- one nickel atom incorporated on the titanium sublattice of TiSi at 3.1 Å below the Si/Ti-terminated (210) face, axes b < c < a: rev-vdW-DF2 (remark: this method missed its lab check on pure metals) substitution energy (Ni taken from ferromagnetic solid Ni, Ti returned to solid Ti) 2.10 eV, segregation energy (from the like site 5.1 Å deep, negative if this site is favored) -0.05 eV
- RhAl(001)/PbZr$_{0.5}$Ti$_{0.5}$O$_3$(001)/RhAl(001) capacitor (P4mm film, Rh-terminated electrodes) under short-circuit boundary conditions, 17 cation planes thick, ending in (Zr,Ti)O2, ordered alloy, CsCl-type RhAl strained to fit the film, abrupt single-domain model: PBEsol with a finer k-mesh on r2SCAN+rVV10 geometries (remark: the same calculation in r2SCAN+rVV10 missed its lab check; the electrode is strained by up to 5.2%; carriers spilled into the film in r2SCAN+rVV10, so barriers and fields reflect a pinned band edge, not the interface; includes any change in the interface's bonding) change in the electron barrier on polarization switching (pointing away from the electrode minus toward it) 1.36 eV
- the reaction 1/2 [ScI3]2(g) + 7/2 Si2Cl6(g) → ScSi(s) + 3 SiCl4(g) + 3 SiCl3I(g): RPBE//rev-vdW-DF2 (remark: this method missed its lab check, putting depositions too far uphill) electronic reaction energy 1.16 eV, reaction free energy with each gas at 1 bar (200 °C) -0.07 eV, reaction free energy with each gas at 1 bar (300 °C) -0.29 eV, reaction free energy with each gas at 1 bar (400 °C) -0.50 eV
- reaction CO* → C* + O* on Si-terminated tetragonal WSi2(112) precovered with 9.6 CO per nm², 1.24 nm² cell: r2SCAN+rVV10//rev-vdW-DF2 (remark: the same calculation in rev-vdW-DF2 missed its lab check on clean surfaces' barriers; the layer has a lower arrangement that the search missed; the surface itself rearranges; the search may have missed a lower arrangement of the layer; may include a further rebuilding of the surface; the layer is metastable) energy of the transition state relative to the gas-phase reactant 0.28 eV, energy of the transition state less that on the clean surface, both relative to the gas 0.36 eV
- pristine W(110), C atom (bonded to H, 2 C and Pt, and to W of the surface) of intact adsorbed Pt(MeCp)Me3, coverage 0.88 per nm²: r2SCAN ΔSCF on r2SCAN+rVV10 geometries (remark: not checked against measurements; partly dissociated, with a bond stretched by over 18%; at best metastable, as a reacted form is lower) core-level C 1s binding-energy shift (relative to C bonded to H, 2 C and Pt in gaseous Pt(MeCp)Me3, 1.41, 1.43 and 2.33 Å from its heavy neighbours, after adding the adsorbate-free surface's work function) -1.17 eV, initial-state part of the C 1s shift (relative to C bonded to H, 2 C and Pt in gaseous Pt(MeCp)Me3, 1.41, 1.43 and 2.33 Å from its heavy neighbours, after adding the adsorbate-free surface's work function) 1.17 eV, final-state (screening) part of the C 1s shift (relative to C bonded to H, 2 C and Pt in gaseous Pt(MeCp)Me3, 1.41, 1.43 and 2.33 Å from its heavy neighbours, after adding the adsorbate-free surface's work function) -2.34 eV
- h-boron nitride, O substitutional on N paired with an O substitutional on N, at the measured lattice, charge -1, spin 1/2, about C1 symmetry, nucleus: B with 3 N at 1.44 to 1.48 Å, 3.47 Å from the atom with the most spin: PBEsol on HSE06 geometries isotropic ¹¹B hyperfine coupling a 3.40 MHz, axial ¹¹B hyperfine coupling b (A∥ = a + 2b) 2.80 MHz, quadrupole coupling eQVzz/h of ¹¹B 3.12 MHz, net spin on the atom (in its Voronoi cell) 0.039 electrons
- gallium arsenide, K substitutional on Ga, charge -2, K relaxed off the site: HSE06 (partly with r2SCAN force constants) + T-matrix (remark: not checked against measurements; the defect's scattering is probably a little low; a charged defect's resonance can depend on the cell's size; from a small supercell, whose images affect the defect strongly; rough, as an atom is too loosely held to be harmonic) lowest resonant phonon-scattering frequency (sharp or broad, from the scattering phase shifts) 1.3 THz
- MFM capacitor at V = 0 (film: Pca21 Hf$_{0.5}$Zr$_{0.5}$O$_2$ (111), both electrodes: Ru (0001)), 6 cation planes thick, ordered alloy, hcp Ru strained to fit the film, abrupt single-domain model, polarization counted from cubic fluorite, with Mo in place of the metal of the electrode's first plane at its top interface, polarized away from the top interface: PBEsol with a finer k-mesh on r2SCAN+rVV10 geometries (remark: the same calculation in HSE06 missed its lab check) electron barrier (interface that the polarization points away from) 0.98 eV, electron barrier (interface that the polarization points toward) 1.76 eV, hole barrier (interface that the polarization points away from) 3.05 eV, hole barrier (interface that the polarization points toward) 2.27 eV
- reaction in water in which the ClO⁻ anion oxidizes the Si–H bond of SiF$_3$-H, 3 further explicit waters, etchant at 1 mol/L, multistep oxidation: LC-ωPBE-D3(BJ)/SMD//B3LYP-D4 (remark: this method missed its lab check) Gibbs energy of the first intermediate relative to the separated reactants (adduct, 25 °C) -21.3 kJ/mol, Gibbs energy of the second transition state relative to the separated reactants (Si-O forms, 25 °C) -5.7 kJ/mol, Gibbs energy of the second intermediate relative to the separated reactants (adduct, 25 °C) -11.3 kJ/mol, Gibbs energy of the third transition state relative to the separated reactants (H-O forms, Si-H breaks and O-Cl breaks, 25 °C) 62.0 kJ/mol, Gibbs energy of the product complex relative to the separated reactants (25 °C) -417.2 kJ/mol
- the reaction Ni(acac)* + H* → Ni* + Hacac* on Al-terminated Ni2Al3(10-11), Hacac: acetylacetone (enol), acac: acetylacetonate: optB88-vdW//rev-vdW-DF2 (remark: this method puts whole depositions too far uphill) reaction energy (each species adsorbed separately) 0.82 eV
- OOH on O-precovered Ru(0001) (11.8 O/nm²), 1.02 nm² cell: r2SCAN+rVV10//rev-vdW-DF2 (remark: the same calculation in rev-vdW-DF2 missed its lab check on clean surfaces; an adsorbed state may be short-lived; a bond is so stretched that an adsorbate may be little more than its pieces; includes a transfer of charge that depends on the cell, and is probably overstated) change in adsorption energy from the clean surface (positive if weaker) 0.59 eV
- a single Zr adatom at a close-packed step of Mo(110): transition-state theory on PBEsol with r2SCAN+rVV10's prefactor (remark: the same calculation in r2SCAN+rVV10 missed its lab check on barriers; the prefactor is assumed, and may be tenfold off) rate per path of descending the step by exchange (25 °C) 0.0022 s⁻¹, rate per path of descending the step by exchange (100 °C) 2.1 s⁻¹, rate per path of descending the step by exchange (250 °C) 5500 s⁻¹, rate per path of descending the step by exchange (400 °C) 430000 s⁻¹
- MeOH adsorbed on α-cristobalite SiO2(101) with 4.9 Cl per nm², coverage 0.61 per nm², intact: r2SCAN+rVV10 shortest nonbonded distance from adsorbate O to surface Si 3.05 Å, largest change in C-H bond length on adsorption -0.006 Å, largest change in C-O bond length on adsorption 0.004 Å, largest change in O-H bond length on adsorption 0.003 Å
- Mo3Si in Pm-3n, Hf migration by the vacancy mechanism, on Mo's site, paired with a vacancy of Mo: r2SCAN Bader charge of Hf (at the transition state) 1.13 e, magnetic moment of Hf (at the transition state) 0 μB, relaxation volume (at the transition state) 2.4 Å³, shortest Hf-Si distance (at the transition state) 2.52 Å, shortest Hf-Mo distance (at the transition state) 2.57 Å
- zinc-blende GaP in F-43m, S on P's site next to a vacancy of Ga, in its lowest form at each charge: HSE06 (remark: the spin is unsure; it may have changed its form; not checked against measurements) transition level above the valence band top at -2% biaxial strain in the (001) plane in the most favourable orientation (0/-1) 0.409 eV
- otherwise adsorbate-free InAs(110) surface, reaction H2(g) + Cl* → H* + HCl(g) (exchange with a surface group; the molecule's H atom bonds to the surface group's Cl atom, and the rest of the molecule stays on the surface) at a surface In atom, a neighbouring As bears H, 1.57 nm² cell: HSE06-D3(BJ)//r2SCAN+rVV10 (remark: not checked against measurements) adsorption energy before reaction (negative if bound) -0.14 eV, reaction energy (from the separated reactants to the separated products) 1.25 eV, reaction energy (from the separated reactants to the adsorbed products, before desorption) 0.97 eV, desorption energy of the gaseous product 0.28 eV
- the reaction ScCp2Cl* → ScCpCl* + (Cp)* on Al/Sc-terminated Al3Sc(111) precovered with 2.5 (Cp) per nm², 2.03 nm² cell: optB88-vdW//rev-vdW-DF2 (remark: the same calculation in rev-vdW-DF2 missed its lab check on clean surfaces' barriers; the path may rise further; a lower path may have been missed; only an estimate, as no saddle converged; DFT didn't follow the whole path) energy of the transition state relative to the gas-phase reactant 0.09 eV
- amorphous InGaZnO4 of low density (4.75 g/cm³), O atom (neighbours Zn at 1.89 Å (which has 3 O), Zn at 1.96 Å (4 O), Zn at 2.00 Å (4 O), Zn at 2.04 Å (4 O); 2.74 Å from the defect) at an O vacancy (charge +2; the missing O was bonded to 1 In and 3 Zn; nearest metals Zn at 2.0 Å, Zn at 2.5 Å, In at 2.5 Å, Zn at 2.9 Å and Zn at 3.2 Å), 1 eV broadening, energy scale calibrated to ZnO's measured peak: r2SCAN with a full core hole (remark: such values missed their lab check; a learned potential made the glass) onset of the O K-edge absorption (where the cross-section reaches 0.25 Mb) 531.99 eV, centroid of the O K-edge absorption (over 528 to 548 eV) 538.71 eV, peak energy of the O K-edge absorption (1st of 3 peaks) 534.2 eV, peak energy of the O K-edge absorption (2nd of 3 peaks) 537.1 eV, peak energy of the O K-edge absorption (3rd of 3 peaks) 546.9 eV
- rhombohedral lanthanum aluminate in #167, Sn substitutional on Al, in its lowest form at each charge: r2SCAN (remark: one charge would lose its carrier to a band; not checked against measurements) transition level above valence band (+1/-1) 4.50 eV
- ZrO$_2$($\bar{1}$11) (monoclinic, hydroxylated, bridging OH at 4.5 nm⁻²), surface O atom (bonded to 3 Zr, and to Zr of the adsorbate; 0.8 Å below the adsorbate-free surface's top heavy atom) beside intact adsorbed Zr(NEtMe)4, coverage 0.75 per nm²: HSE06 ΔSCF on r2SCAN+rVV10 geometries (remark: its lab check passed, but had no case like this; a bond of the surface opens) core-level O 1s binding energy (from the vacuum level of the adsorbate-free surface, calibrated to one measured line) 534.58 eV, core-level O 1s binding-energy shift (relative to the substrate's own line) -0.05 eV
- orthorhombic MgZnO$_2$ in #26, Ir substitutional on Zn, an ordered alloy: r2SCAN (remark: this charge state isn't settled) distance from the Ir atom to its nearest neighbour, O (charge -1) 1.96 Å, displacement of the Ir atom from the lattice site (charge -1) 0.66 Å
- (1,3-cyclohexadiene)(methylcyclopentadienyl)iridium adsorbed on Ir(111), with a quarter layer of O in fcc hollows (2×2), coverage 0.98 per nm², intact: r2SCAN+rVV10 (remark: partly dissociated, with a bond stretched by over 18%; a bond of the surface opens) net Bader charge on the adsorbate 1.06 e, work function change on adsorption -1.80 eV
- GaP:O (F-43m, N_O = 7.7×10²⁰ cm⁻³, 3.12% of P sites), periodic array of neutral dopants, at the undoped r2SCAN lattice, no spin-orbit coupling: LAK on r2SCAN geometries (remark: not checked against measurements) calculated change in the band gap on doping (between the host-like band edges) 0.121 eV
- ZrSiO4 in I41/amd, P on Si's site, net spin 0 μB at charge +1 and 1 μB at charge 0: HISS + one-dimensional multiphonon theory with HSE06 coupling (remark: one charge is never the lowest (negative U); the carrier changes its orbital on the way; from an extrapolated curve; near or past the s-wave limit, so it only shows fast capture; such values missed their lab check badly, and real capture can be far faster) direct multiphonon capture cross-section at 300 K (electron capture at charge +1) 3.5e-13 cm²
- nitrogen-containing SiO$_2$ on the ±(0001) surfaces of 4H-SiC, O vacancy (charge +2; 1.5 Å into the amorphous SiO2 from the interface at the C face (000-1) of 4H-SiC; nearest its centre are O at 1.8 Å, Si at 2.2 Å and Si at 2.2 Å) in a stack: PBEsol on HSE06 geometries (remark: atoms' shifts narrowly missed their lab check; one small model of the interface) initial-state O 1s binding-energy shift caused by the defect (one atom 1.8 Å from the defect's centre) 2.41 eV, initial-state Si 2p binding-energy shift caused by the defect (one atom 2.2 Å from the defect's centre, the lower in value of 2 sorts there) 1.99 eV, initial-state Si 2p binding-energy shift caused by the defect (one atom 2.2 Å from the defect's centre, the higher in value of 2 sorts there) 2.11 eV, initial-state C 1s binding-energy shift caused by the defect (one atom 2.6 Å from the defect's centre) 2.00 eV, initial-state O 1s binding-energy shift caused by the defect (one atom 2.8 Å from the defect's centre) 1.81 eV, initial-state O 1s binding-energy shift caused by the defect (one atom 2.9 Å from the defect's centre) 1.09 eV
- Rh(CH$_3$C(O)CHC(CH$_2$)O)(C$_2$H$_4$)$_2$ adsorbed on a (100)-oriented rhodium substrate: rev-vdW-DF2 (remark: some starts fell apart, so it may be short-lived) net Bader charge on the adsorbate -0.56 e, work function change on adsorption (one adsorbate per 1.82 nm²) -0.72 eV, highest harmonic wavenumber of the adsorbate 3112 cm-1
- NH$_2$- and NH-covered beta-phase Si$_3$N$_4$(0001) (6.0 and 6.0 per nm², respectively), N atom (in H5N2Si; bonded to 2 H and N) of the adsorbed product of the step N-SiH2Cl* + N2H4 → N-SiH2(NHNH2)* + HCl (earlier: SiH2Cl2 binds at N-H and loses Cl as HCl), coverage 0.67 per nm²: r2SCAN ΔSCF on r2SCAN+rVV10 geometries (remark: not checked against measurements; the product may have lower forms) core-level N 1s binding-energy shift (relative to N bonded to 2 H and N in gaseous N2H4) -1.79 eV, initial-state part of the N 1s shift (relative to N bonded to 2 H and N in gaseous N2H4) -0.26 eV, final-state (screening) part of the N 1s shift (relative to N bonded to 2 H and N in gaseous N2H4) -1.53 eV
- 4H-silicon carbide, O interstitial defect paired with a H interstitial defect, net spin 1 μB at charge 0 and 0 μB at charge -1, in a metastable form at charge 0: HISS (remark: one charge is never the lowest (negative U)) mass-weighted displacement ΔQ between the charge states (0/-1) 0.83 amu^½ Å, largest displacement of an atom between the charge states (0/-1) 0.28 Å
- anatase TiO2 in I41/amd, Al on Ti's site, net spin 1 μB at charge 0 and 0 μB at charge -1: r2SCAN (remark: the same atoms are lower as another defect; from an extrapolated curve; such values missed their lab check) relaxation energy (charge 0, from the geometry of charge -1) 0.69 eV, Huang Rhys factor (charge 0, from the geometry of charge -1) 15
- a 5-atom Zn cluster on bare RuAl(110), unreacted with the surface: RPBE (remark: the same calculation in r2SCAN+rVV10 missed its lab check) energy of the heaped or upright form less the flat-lying form 1.18 eV
- Si$_{0.5}$Ge$_{0.5}$(100)-(2×1) slab with every dimer atom bonded to a single Cl, etch step Cl(g) → Cl (on its neighbour Si), with the surface's Ge-Si parted (the first reaction of Cl• near the Ge-Si dimer bond of (*Si)2(*SiCl)GeCl), near the site: one Si atom starts bonded to Cl at 2.04, Ge at 2.38, Ge at 2.39, Ge at 2.46 Å, 1.22 nm² cell: HSE06-D3(BJ)//r2SCAN+rVV10 (remark: not checked against measurements; a structure isn't fully relaxed; its electronic state is in doubt; one random arrangement of the alloy; without the halogen atom's spin-orbit coupling) reaction energy (from the separated reactants to the product) -1.52 eV
- α-Al2O3 in R-3c, Hf on Al's site next to Zr on Al's site, charge +1, spin 1/2, about C3 symmetry, nucleus: O with 2 Al at 1.86 to 1.87 Å, 1 Hf at 2.13 Å and 1 Zr at 2.18 Å, 2.18 Å from the atom with the most spin, mean of 3 alike: PBEsol on HSE06 geometries isotropic ¹⁷O hyperfine coupling a -6.82 MHz, axial ¹⁷O hyperfine coupling b (A∥ = a + 2b) -5.06 MHz, quadrupole coupling eQVzz/h of ¹⁷O -2.73 MHz, net spin on the atom (in its Voronoi cell) 0.052 electrons